Simulation summary

Si–O bond cleavage in Si(OH)F2-OSi(OH)3 (a cluster model of SiO2) by F⁻ in aqueous solution, extra explicit waters: 3, etchant: 1 M, mechanism: associative / ωB97M-V/SMD//B3LYP-D4 (remark: this method missed its lab check) / electronic energy of the reactant complex relative to the separated reactants -86.9 kJ/mol / electronic energy of the first transition state relative to the separated reactants (Si-F forms) -76.7 kJ/mol / electronic energy of the first intermediate relative to the separated reactants (adduct) -113.1 kJ/mol / electronic energy of the second transition state relative to the separated reactants (Si-O forms) -74.4 kJ/mol / electronic energy of the second intermediate relative to the separated reactants (adduct) -89.8 kJ/mol / electronic energy of the third transition state relative to the separated reactants (Si-O breaks and 3 H transfers) -41.9 kJ/mol
ion-pair production in the gas phase (e + SFCl → SF⁺ + Cl⁻ + e) / B2GP-PLYP-D3(BJ)//ωB97X-D3(BJ) (remark: not checked against measurements) / thermochemical threshold energy at 0 K 9.22 eV
zinc-blende boron nitride, interstitial sodium atom (Na_i), 1E20 defects/cc, defect charge +1, free-carrier scattering off / HSE06 (partly with r2SCAN force constants) + T-matrix and Boltzmann transport (remark: the same calculation in r2SCAN missed its lab check on dopants that give free carriers; the defect's scattering is probably a little low) / mean phonon-defect scattering rate from the force-constant change alone (3 THz) 0.51 ns⁻¹ / mean phonon-defect scattering rate from the force-constant change alone (4 THz) 1.7 ns⁻¹ / mean phonon-defect scattering rate from the force-constant change alone (6 THz) 10 ns⁻¹ / mean phonon-defect scattering rate from the force-constant change alone (8 THz) 38 ns⁻¹ / mean phonon-defect scattering rate from the force-constant change alone (12 THz) 170 ns⁻¹ / mean phonon-defect scattering rate from the force-constant change alone (16 THz) 220 ns⁻¹
Lu2Au2In (space group P4/mbm), r2SCAN structure / LAK + Boltzmann transport with a constant mean free path (remark: not checked against measurements) / transverse orbital magnetoresistance Δρ/ρ (averaged over three axes, with field times mean free path at 100 T nm) 3.2 % / transverse orbital magnetoresistance Δρ/ρ (averaged over three axes, with field times mean free path at 1000 T nm) 64 % / longitudinal orbital magnetoresistance Δρ/ρ (averaged over three axes, with field times mean free path at 100 T nm) 2.2 % / longitudinal orbital magnetoresistance Δρ/ρ (averaged over three axes, with field times mean free path at 1000 T nm) 28 %
[Ce(C2H4NO2)(OH)(H2O)5]⁺ in aqueous solution, distorted dodecahedral, doublet, ligand bound by 1 amine N and 1 carboxyl O; ligand, in any protonation state: glycinate / B3LYP-D4/C-PCM with no outer waters / O-H bond length of the most positive H 0.970 Å / zero-point energy 516.4 kJ/mol / coordination number of Ce 8
proton dissociation step [In(HO2)(H2O)5]^2+ <=> [In(HO2)(OH)(H2O)4]^+ + H^+ in water, ligand, in any protonation state: peroxide / ωB97M-V/SMD//B3LYP-D4 with 12 explicit outer waters (remark: this method missed its lab check; the method's mean absolute error on like measurements is 1.6 log units) / pKa at 25 °C 4.5 / standard Gibbs energy of reaction at 25 °C 25.7 kJ/mol
O vacancy near an interface of the HfO2/SiO2/Si(110) stack, 0.6 Å into the amorphous SiO2 from interface 2, the first interface of SiO2 with HfO2, at a site bonded to 2 Hf + 1 Si / TASK (remark: one site in one model; a metastable level in HSE06; not converged with the cell's size; the same calculation in HSE06 missed its lab check) / transition level above valence band of Si (+1/0) 0.19 eV
Re(0001) with its terrace covered by 1.0 Br per nm², etch step *ReBr + *Br → ReBr2(g) (the Re is an adatom, and takes Br from the terrace), cell area 1.05 nm² / transition-state theory on RPBE//r2SCAN+rVV10 (remark: not checked against measurements; a higher saddle may lie on the way; the products lie above the transition state) / log10 of the rate constant of crossing the barrier in s⁻¹ (25 °C) -2.7 / log10 of the rate constant of crossing the barrier in s⁻¹ (250 °C) 3.9 / log10 of the rate constant of crossing the barrier in s⁻¹ (600 °C) 7.5
gaseous AlH2(SH), name: dihydrido(sulfanyl)aluminium / binary-encounter-Bethe (BEB) theory on Hartree-Fock orbitals with an ωB97M-V threshold (remark: not checked against measurements) / electron-impact ionization rate coefficient (Maxwellian electrons, kT = 2 eV) 2.4e-16 m³/s / electron-impact ionization rate coefficient (Maxwellian electrons, kT = 3 eV) 2.1e-15 m³/s / electron-impact ionization rate coefficient (Maxwellian electrons, kT = 5 eV) 1.3e-14 m³/s / electron-impact ionization rate coefficient (Maxwellian electrons, kT = 10 eV) 6.5e-14 m³/s
beta-Si3N4 (space group P63/m), Ge on N's site, on the N site with 3 Si neighbours at a mean 1.74 Å, net spin 0 μB at charge +3 and 1 μB at charge +2, in a metastable form at charge +2 / r²SCAN (remark: it has rearranged away from the named sites; one charge is never the lowest (negative U); such values missed their lab check) / relaxation energy (charge +3, from the geometry of charge +2) 0.95 eV / Huang Rhys factor (charge +3, from the geometry of charge +2) 39 / effective phonon energy (charge +3, along the +3/+2 configuration coordinate) 20 meV / relaxation energy (charge +2, from the geometry of charge +3) 1.16 eV / Huang Rhys factor (charge +2, from the geometry of charge +3) 38 / effective phonon energy (charge +2, along the +3/+2 configuration coordinate) 26 meV
tellurium-I, interstitial tantalum atom (Ta_i) / DD-RSH-CAM (remark: an unsure finite-size correction; a lower state may be missing; spin-orbit coupling matters here, and is left out; less sure for a partly filled d or f shell; a charge may not be stable; this method missed its lab check) / transition level above valence band (+3/+2) 0.02 eV / transition level below conduction band (+3/+2) 0.43 eV / transition level above valence band (+2/+1) 0.29 eV / transition level below conduction band (+2/+1) 0.16 eV / transition level above valence band (+1/0) 0.32 eV / transition level below conduction band (+1/0) 0.12 eV
AlN(0001) surface with three F atoms per four surface Al atoms, surface Al atom (bonded to 3 N and F; 1.8 Å below the adsorbate-free surface's top heavy atom) beside reacted AlCl3 (split into AlCl2 (on Al and F) and Cl (on Al)), coverage 1.00 × 10¹⁴ cm⁻² / PBEsol ΔSCF on r2SCAN+rVV10 geometries (remark: its lab check passed, but had no case like this; the slab has an unscreened polarization field; the slab's own field lowers the top's lines by roughly 0.55 eV against the substrate's; its calibration, in a metal, may not carry over; other products may be lower) / core-level Al 2p3/2 binding energy (from the vacuum level of the adsorbate-free surface, calibrated to one measured line) 80.73 eV
otherwise unpassivated Si(001)-(2×1), reaction SnH2* → SnH* + H* (decomposition of an adsorbed fragment; the group's H moves to a surface Si atom that is two bonds from its site) bridging the two atoms of one dimer (Si and Si), surface supercell of 2.36 nm² / r2SCAN+rVV10 / H-Si distance at the transition state (a bond that the reaction forms) 1.84 Å / Sn-H distance at the transition state (a bond that the reaction breaks) 1.99 Å / lower bound on the transition state's imaginary frequency 618 cm-1
rutile TiO2–ZrO2 with (001) superlattice ordering, 3 and 1 cation planes in turn, stress-free, space group Imma, the ideal rutile cell's axes a ≤ b / PBEsol on r2SCAN+rVV10 geometries (remark: this method missed its lab check) / optical permittivity along a 6.34 / optical permittivity along b 6.34 / optical permittivity along c 7.46
cleavage of the SiH2–NSi2H6 bond in gas-phase SiH2(NSi2H6) / r2SCAN-D4//ωB97X-D3(BJ) (remark: not checked against measurements) / bond dissociation energy at 0 K 3.83 eV
gaseous Mo(iBu)F5 / PBE0-D3(BJ) / Mo-C distance (centre to ligand) 2.117 Å / shortest Mo-F distance (centre to ligand) 1.837 Å / longest Mo-F distance (centre to ligand) 1.857 Å / intrinsic atomic orbital charge on the central Mo 2.15 e / Bader charge on the central Mo 2.91 e
aqueous conversion of [Ga(NO2)(H2O)5]²⁺ (octahedral, singlet, ligand bound by 1 O) to [Ga(NO2)(H2O)5]²⁺ (octahedral, singlet, ligand bound by 1 N), ligand, in any protonation state: nitrite / PBE0-D3(BJ)/SMD//B3LYP-D4 with no outer waters (remark: not checked against measurements) / standard Gibbs energy change at 25 °C 12.0 kJ/mol
amorphous multicomponent oxide with In, Ga and Zn cations in a mole ratio of 10:1:1, In atom (bonded to 5 O and 1 H; to 5 O without the defect; 2.10 Å from the defect) at an O vacancy holding two H (charge 0; as two H on metals; the missing O was bonded to 3 In and 1 Zn; nearest metals In at 2.1 Å, In at 2.2 Å, Zn at 2.3 Å, In at 3.1 Å and In at 3.2 Å) / r²SCAN (remark: not checked against measurements; a learned potential made the glass; with the core hole its sign may differ) / initial-state In 1s binding-energy shift (relative to its element's mean in the defect-free film) -0.08 eV / initial-state In 1s binding-energy shift (relative to the same atom without the defect) -0.01 eV
polar o-phase (Pca21) ZrO2 (111) layer between two grounded W (111) contacts, 6-cation-layer film, bcc-W strained to the film lattice, abrupt monodomain model, polarization referenced to the cubic fluorite phase / RPBE on r2SCAN+rVV10 geometries (remark: the same calculation in HSE06 missed its lab check; the electrode is strained by up to 7.2%) / electron barrier (interface that the polarization points away from) 0.72 eV / electron barrier (interface that the polarization points toward) 0.88 eV / hole barrier (interface that the polarization points away from) 3.24 eV / hole barrier (interface that the polarization points toward) 3.09 eV
SrPtIn intermetallic (space group Pnma, no. 62), r2SCAN-relaxed structure, b < a < c / LAK / product ρλ of resistivity and mean free path (constant mean free path, along a) 23.4 ×10⁻¹⁶ Ω m² / product ρλ of resistivity and mean free path (constant mean free path, along b) 12.6 ×10⁻¹⁶ Ω m² / product ρλ of resistivity and mean free path (constant mean free path, along c) 28.7 ×10⁻¹⁶ Ω m² / product ρλ of resistivity and mean free path (constant mean free path, from the conductivity's mean over directions) 19.1 ×10⁻¹⁶ Ω m²
GeCl2 + F⁻ channel of DEA to gaseous GeFCl2 / r2SCAN-D4//ωB97X-D3(BJ) (remark: not checked against measurements) / thermochemical threshold energy at 0 K 0.05 eV
amorphous multicomponent oxide with In, Ga and Zn cations in a mole ratio of 3:1:2, H atom (neighbours In at 1.84 Å (which has 4 O), In at 2.04 Å (5 O); nearest O at 2.76 and 2.77 Å) at an O vacancy holding two H (charge +2; as one H on metal and a hydroxyl; the missing O was bonded to 2 In, 1 Ga and 1 Zn; nearest metals In at 2.0 Å, In at 2.2 Å, Ga at 2.2 Å, Zn at 2.9 Å and Ga at 3.4 Å) / r²SCAN (remark: such values missed their lab check, which had only other elements; a learned potential made the glass) / quadrupole coupling C_Q of ²H 0.054 MHz / field-gradient asymmetry η 0.18
1st TS for Ge-Si cleavage with OH⁻(aq) as the etching species and the Ge(OH)2F-SiH3 cluster standing in for SiGe, 3 further explicit waters, etchant at 1 mol/L, associative path; at this point: Ge-O forms and H transfer / B3LYP-D4/C-PCM / Ge-Si distance (bond to the leaving group) 2.383 Å / magnitude of the imaginary frequency 869 cm-1 / Ge-O distance (forming bond) 2.781 Å / angle between the forming bond and the bond to the leaving group 73 degrees
threefold-coordinated Si atom (O_3≡Si•) near the interface of SiO2 on polar 4H-SiC faces, 4.6 Å into the amorphous SiO2 from interface 1, the Si face, (0001), of 4H-SiC against SiO2, total charge 0, reaction: Si• + HF → Si-F + H / HISS (remark: one path at one site in one model; the released atom ends up bonded, not free; an end point may not be fully relaxed; the reactants have a lower arrangement; not checked against measurements) / energy of the initial state relative to the neutral dangling bond alone and HF in the gas -0.11 eV